r2SCAN+rVV10 gives BaSrPd [C2/m, monoclinic] a plasma energy ħω_p of 2.20 eV, an rms band velocity at the Fermi level of 4.54 ×10⁵ m/s, a ρ$_{0}$ × λ of 48.1 ×10⁻¹⁶ Ω m², an ω$_{p}$,min of 2.08 eV, a maximum Drude plasma frequency of 2.33 eV and a figure of merit ρλ along the optimal transport axis of 39.2 ×10⁻¹⁶ Ω m².
r2SCAN predicts that HfTaIr [Pmmn, orthorhombic] has a plasma energy ħω_p of 4.32 eV, an rms band velocity at the Fermi level of 4.41 ×10⁵ m/s, a ρ$_{0}$ × λ of 12.5 ×10⁻¹⁶ Ω m², an ω$_{p}$,min of 2.82 eV, a maximum Drude plasma frequency of 5.30 eV and a figure of merit ρλ along the optimal transport axis of 8.73 ×10⁻¹⁶ Ω m².
r2SCAN gives Y$_{6}$Ir$_{5}$Zn [Immm, orthorhombic] a plasma energy ħω_p of 3.93 eV, an rms band velocity at the Fermi level of 5.20 ×10⁵ m/s, a ρ$_{0}$ × λ of 17.5 ×10⁻¹⁶ Ω m², an ω$_{p}$,min of 3.80 eV, a maximum Drude plasma frequency of 4.12 eV and a figure of merit ρλ along the optimal transport axis of 16.7 ×10⁻¹⁶ Ω m².
r2SCAN gives ScNiIn$_{5}$ [P4/mmm, tetragonal] a plasma energy ħω_p of 5.13 eV, an rms band velocity at the Fermi level of 7.04 ×10⁵ m/s, a ρ$_{0}$ × λ of 13.9 ×10⁻¹⁶ Ω m², an ω$_{p}$,min of 3.93 eV, a maximum Drude plasma frequency of 5.64 eV and a figure of merit ρλ along the optimal transport axis of 11.8 ×10⁻¹⁶ Ω m².
r2SCAN gives Y$_{2}$Ir$_{4}$AlSi$_{3}$ [P-4m2, tetragonal] a plasma energy ħω_p of 3.98 eV, an rms band velocity at the Fermi level of 4.18 ×10⁵ m/s, a ρ$_{0}$ × λ of 14.4 ×10⁻¹⁶ Ω m², an ω$_{p}$,min of 2.99 eV, a maximum Drude plasma frequency of 4.39 eV and a figure of merit ρλ along the optimal transport axis of 12.4 ×10⁻¹⁶ Ω m².
r2SCAN predicts that Y$_{2}$Mg$_{3}$Cu$_{2}$ [C2/m, monoclinic] has a plasma energy ħω_p of 4.38 eV, an rms band velocity at the Fermi level of 4.99 ×10⁵ m/s, a ρ$_{0}$ × λ of 13.9 ×10⁻¹⁶ Ω m², an ω$_{p}$,min of 3.82 eV, a maximum Drude plasma frequency of 5.07 eV and a figure of merit ρλ along the optimal transport axis of 11.0 ×10⁻¹⁶ Ω m².
r2SCAN gives Cu$_{2}$V$_{7}$S$_{12}$ [P-1, triclinic] a plasma energy ħω_p of 0.80 eV, an rms band velocity at the Fermi level of 1.50 ×10⁵ m/s, a ρ$_{0}$ × λ of 121 ×10⁻¹⁶ Ω m², an ω$_{p}$,min of 0.59 eV, a maximum Drude plasma frequency of 1.01 eV and a figure of merit ρλ along the optimal transport axis of 80.3 ×10⁻¹⁶ Ω m².
r2SCAN gives La$_{2}$Ni$_{3}$RhGa$_{4}$ [P-4m2, tetragonal] a plasma energy ħω_p of 3.86 eV, an rms band velocity at the Fermi level of 4.09 ×10⁵ m/s, a ρ$_{0}$ × λ of 14.2 ×10⁻¹⁶ Ω m², an ω$_{p}$,min of 2.62 eV, a maximum Drude plasma frequency of 4.35 eV and a figure of merit ρλ along the optimal transport axis of 11.1 ×10⁻¹⁶ Ω m².
r2SCAN gives La$_{5}$In$_{3}$O [I4/mcm, tetragonal] a plasma energy ħω_p of 1.33 eV, an rms band velocity at the Fermi level of 2.08 ×10⁵ m/s, a ρ$_{0}$ × λ of 65.1 ×10⁻¹⁶ Ω m², an ω$_{p}$,min of 1.23 eV, a maximum Drude plasma frequency of 1.37 eV and a figure of merit ρλ along the optimal transport axis of 59.7 ×10⁻¹⁶ Ω m².
r2SCAN gives Pt$_{5}$SiAs [P4/mmm, tetragonal] a plasma energy ħω_p of 3.63 eV, an rms band velocity at the Fermi level of 3.71 ×10⁵ m/s, a ρ$_{0}$ × λ of 15.3 ×10⁻¹⁶ Ω m², an ω$_{p}$,min of 3.17 eV, a maximum Drude plasma frequency of 3.84 eV and a figure of merit ρλ along the optimal transport axis of 14.5 ×10⁻¹⁶ Ω m².
r2SCAN gives MgAg$_{2}$Zn$_{2}$ [P4/mbm, tetragonal] a plasma energy ħω_p of 5.87 eV, an rms band velocity at the Fermi level of 10.5 ×10⁵ m/s, a ρ$_{0}$ × λ of 16.3 ×10⁻¹⁶ Ω m², an ω$_{p}$,min of 5.71 eV, a maximum Drude plasma frequency of 5.95 eV and a figure of merit ρλ along the optimal transport axis of 15.8 ×10⁻¹⁶ Ω m².
r2SCAN predicts that TiRuAs [P-62m] has a plasma energy ħω_p of 2.56 eV, an rms band velocity at the Fermi level of 1.85 ×10⁵ m/s, a ρ$_{0}$ × λ of 15.5 ×10⁻¹⁶ Ω m², an ω$_{p}$,min of 1.74 eV, a maximum Drude plasma frequency of 3.68 eV and a figure of merit ρλ along the optimal transport axis of 7.66 ×10⁻¹⁶ Ω m².
r2SCAN gives NiRu$_{4}$Ir$_{5}$ [P4/mmm, tetragonal] a plasma energy ħω_p of 7.38 eV, an rms band velocity at the Fermi level of 5.36 ×10⁵ m/s, a ρ$_{0}$ × λ of 5.30 ×10⁻¹⁶ Ω m², an ω$_{p}$,min of 5.53 eV, a maximum Drude plasma frequency of 8.15 eV and a figure of merit ρλ along the optimal transport axis of 4.36 ×10⁻¹⁶ Ω m².
r2SCAN gives Ba2Sr2Pd [P4/mmm] a plasma energy ħω_p of 2.51 eV, an rms band velocity at the Fermi level of 3.96 ×10⁵ m/s, a ρ$_{0}$ × λ of 32.8 ×10⁻¹⁶ Ω m², an ω$_{p}$,min of 2.48 eV, a maximum Drude plasma frequency of 2.52 eV and a figure of merit ρλ along the optimal transport axis of 32.3 ×10⁻¹⁶ Ω m².
r2SCAN predicts that MoIr$_{2}$ [Pnma, orthorhombic] has a plasma energy ħω_p of 3.80 eV, an rms band velocity at the Fermi level of 4.53 ×10⁵ m/s, a ρ$_{0}$ × λ of 18.0 ×10⁻¹⁶ Ω m², an ω$_{p}$,min of 3.31 eV, a maximum Drude plasma frequency of 4.44 eV and a figure of merit ρλ along the optimal transport axis of 13.4 ×10⁻¹⁶ Ω m².
r2SCAN gives Pt5Ag3 [C2/m] a plasma energy ħω_p of 4.87 eV, an rms band velocity at the Fermi level of 4.04 ×10⁵ m/s, a ρ$_{0}$ × λ of 9.89 ×10⁻¹⁶ Ω m², an ω$_{p}$,min of 3.71 eV, a maximum Drude plasma frequency of 6.16 eV and a figure of merit ρλ along the optimal transport axis of 6.31 ×10⁻¹⁶ Ω m².